Sn2TiTe6 (C2/m, monoclinic); r2SCAN+rVV10 (remark: without LO-TO splitting); top optical phonon 229 cm-1
stannite Cu2ZnSiTe4, (100) biaxial strain, ε∥ = +2.4%, ε⊥ = 0; DFT-PBEsol (remark: without LO-TO splitting); top optical phonon 326 cm-1
CsRb2BiF6 (R3); SevenNet-0 (machine-learned potential) (remark: without LO-TO splitting); top optical phonon 417 cm-1
In3Al2N2P3 (R3m, rhombohedral), uniaxial strain ε = +2.4% along [1-100]; PET-OMAD-S (machine-learned potential) (remark: without LO-TO splitting); top optical phonon 689 cm-1
Pb4SnSTe4 (R-3m, rhombohedral); DFT-HSE06 (remark: without LO-TO splitting); top optical phonon 186 cm-1
CdHgZn2S4 (R3m, rhombohedral); DFT-r2SCAN (remark: without LO-TO splitting); top optical phonon 336 cm-1
CaMgZn2Al (I-4m2); MACE-MPA-0 (machine-learned potential) (remark: without LO-TO splitting); top optical phonon 234 cm-1
Mg2HgZn2Te5 (R3m, rhombohedral); DFT-HSE06 (remark: without LO-TO splitting); top optical phonon 283 cm-1
MoTa2V3C3 (P3m1); DFT-PBEsol (remark: without LO-TO splitting); top optical phonon 677 cm-1
CrB-type YGe, +0.8% isotropic strain within the (001) plane; PET-OMAD-S (machine-learned potential) (remark: without LO-TO splitting); top optical phonon 206 cm-1
rock-salt ZrN; AM05 (remark: without LO-TO splitting); top optical phonon 498 cm-1
BaMg2P2 (Fddd, orthorhombic); DFT-r2SCAN (remark: without LO-TO splitting); top optical phonon 378 cm-1
Co2AlGe (P4/mmm), on the lattice of Co2AlSi; HSE12s (remark: without LO-TO splitting); top optical phonon 376 cm-1
NiAs-type AlP (P63/mmc), at 2 GPa; optB88-vdW (remark: without LO-TO splitting); top optical phonon 441 cm-1
HfRu2B2 (I4/mmm), at 4 GPa; PET-MAD-S 1.6 (machine-learned potential) (remark: without LO-TO splitting); top optical phonon 523 cm-1
Li3AsSe3S (Cm); rev-vdW-DF2 (remark: without LO-TO splitting); top optical phonon 424 cm-1
Au3AgZn4 (R-3m, rhombohedral), at 20 gigapascals; DFT-PBEsol (remark: without LO-TO splitting); top optical phonon 209 cm-1
MgAgInSn (Cm, monoclinic); MACE-MPA-0 (machine-learned potential) (remark: without LO-TO splitting); top optical phonon 176 cm-1
ThSi2-type YSi2 (I4_1/amd, tetragonal), (110) biaxial strain, ε∥ = +3%, ε⊥ = 0; DFT-r2SCAN (remark: without LO-TO splitting); top optical phonon 378 cm-1
HfTi5Mo2Ga4 (C2/m, monoclinic), +0.8% isotropic strain within the (001) plane; DFT-PBEsol (remark: without LO-TO splitting); top optical phonon 295 cm-1
Sc2PdAl3 (R-3m, rhombohedral); DFT-HSE06 (remark: without LO-TO splitting); top optical phonon 435 cm-1
Hf2Al (I4/mcm), on the lattice of Hf2Si; PET-OMat-S (machine-learned potential) (remark: without LO-TO splitting); top optical phonon 429 cm-1
Ag2ZnGeSeTe3 (Cm, monoclinic), using the Ag2CdGeSeTe3 cell parameters; PET-MAD-S 1.6 (machine-learned potential) (remark: without LO-TO splitting); top optical phonon 215 cm-1
Rb2HgGeSe4 (I-42m, tetragonal); DFT-PBEsol (remark: without LO-TO splitting); top optical phonon 264 cm-1